First-principles data

- NiBiO₄ [No. 109], (110) slab, 4.7 Å thick film: PBEsol+DMFT calculated bandgap energy 0.74 eV
- V₁₄MoIr [No. 123], neutral vacant vanadium site (Va(V)) (site 1 of 5), 32-atom cell, μi = μi(pure element): DFT (r2SCAN) defect formation energy 3.23 eV